DFT results

transition-state theory on RPBE//r2SCAN+rVV10 run on amorphous SiO2 with an OH coverage of 4.1 nm⁻², etch step (*O)2SiF2 + HF(g) → (*O)SiF3 + *OH (HF breaking the Si-O back bond), four-coordinate silicon site, initial bond distances 1.58 and 1.58 Å to fluorine, 1.59 and 1.61 Å to oxygen, 1.45 nm² cell (remark: r2SCAN+rVV10 missed its lab check on barriers; one patch of a glass that a learned potential made; one site of one small amorphous model; the surface is metastable, as it has a lower form) finished: log10 of the rate of crossing the barrier in s⁻¹ (from the gas at 1 Torr, per free site, 25 °C) = -11.4, log10 of the rate of crossing the barrier in s⁻¹ (from the gas at 1 Torr, per free site, 250 °C) = -5.5, log10 of the rate of crossing the barrier in s⁻¹ (from the gas at 1 Torr, per free site, 600 °C) = -2.3
transition-state theory on ωB97M-V//r2SCAN+rVV10 run on hydrogen-covered silicon (001) 2×1 surface, reaction PH3(g) + H* → PH2* + H2(g) (exchange with a surface group; the two bonds swap partners) at a surface Si atom, 2.36 nm² surface cell (remark: not checked against measurements) finished: log10 of the rate of crossing the barrier in s⁻¹ (from the gas at 1 Torr, per free site, 400 °C) = -14.4, log10 of the rate of crossing the barrier in s⁻¹ (from the gas at 1 Torr, per free site, 600 °C) = -10.4, log10 of the rate of crossing the barrier in s⁻¹ (from the gas at 1 Torr, per free site, 800 °C) = -7.8, log10 of the rate of crossing the barrier in s⁻¹ (from the gas at 1 Torr, per free site, 1000 °C) = -6.0, log10 of the rate constant of crossing the barrier in s⁻¹ (from the adsorbed state, 400 °C) = -6.8, log10 of the rate constant of crossing the barrier in s⁻¹ (from the adsorbed state, 600 °C) = -2.5